HSE06 hybrid DFT run on Sc₅Sb₄Bi (Immm), tin incorporated on the antimony sublattice (site 2 of 2), 25% Sn finished: density of states within about 0.4 eV of the Fermi level = 0.230 states/eV per atom
revTPSS run on Ta8RuAlC6 (P-6m2), Sc substituting for Ta (site 2 of 4), 12.5% Sc finished: density of states within about 0.4 eV of the Fermi level = 0.372 states/eV per atom
HSE12s run on Mg₂Au₄AgZn (P4/mmm), indium incorporated on the magnesium sublattice (14-fold site), 1 in 8 finished: density of states within about 0.4 eV of the Fermi level = 0.225 states/eV per atom
HSE06 hybrid DFT run on V₄AuAlC₂ (P6̄m2), neutral carbon vacancy defect, 32-atom cell finished: density of states within about 0.4 eV of the Fermi level = 0.449 states/eV per atom
rev-vdW-DF2 run on Ta₂CuS₄ (P3m1), bromine incorporated on the sulfur sublattice (site 4 of 4), 1 in 16 finished: density of states within about 0.4 eV of the Fermi level = 0.330 states/eV per atom
AM05 run on Ca2HfZrSb4 (P2/m) finished: density of states within about 0.4 eV of the Fermi level = 0.282 states/eV per atom
DFT (PBEsol) run on Ir3NiSi2 (P-4m2), Ge substituting for Si, 1 in 8 finished: density of states within about 0.4 eV of the Fermi level = 0.636 states/eV per atom
DFT (PBEsol) run on Ge2Si3C2 (R3m), As substituting for Ge (site 1 of 4), 1 in 12 (remark: doubtful: it relaxed to a cell whose proportions differ from the given one's by over 8%) finished: density of states within about 0.4 eV of the Fermi level = 0.183 states/eV per atom
optB88-vdW run on 2H-TaSe2 (P63/mmc) finished: density of states within about 0.4 eV of the Fermi level = 0.659 states/eV per atom
DFT-LDA run on NbAg₂ (P6/mmm) finished: density of states within about 0.4 eV of the Fermi level = 0.437 states/eV per atom
r2SCAN+D3(BJ) run on TaReS₄ (P1̄), bromine incorporated on the sulfur sublattice (site 3 of 4), 1 in 24 finished: density of states within about 0.4 eV of the Fermi level = 0.238 states/eV per atom
HSE06 hybrid DFT run on MoSi2 (Pnma), As substituting for Si (10-fold site), 1 in 16 finished: density of states within about 0.4 eV of the Fermi level = 0.093 states/eV per atom
optB88-vdW run on Hf₃Zr₂S₆Te₄ (P1), neutral antisite tellurium on the sulfur sublattice (site 6 of 6), 30-atom cell finished: density of states within about 0.4 eV of the Fermi level = 0.213 states/eV per atom
HSE12 run on FeCo3PtNi3 (R-3m), Al substituting for Fe, 1 in 4 finished: density of states within about 0.4 eV of the Fermi level = 0.248 states/eV per atom, spin polarisation near the Fermi level = -24.47 %, net spin moment of the cell = 45.02 μB, largest spin moment on one atom = 3.442 μB
r2SCAN meta-GGA run on L10 VIr finished: density of states within about 0.4 eV of the Fermi level = 1.016 states/eV per atom
DFT (PBEsol) run on Ge₃SiC (C2/m), boron incorporated on the carbon sublattice, 1 in 6 finished: density of states within about 0.4 eV of the Fermi level = 0.127 states/eV per atom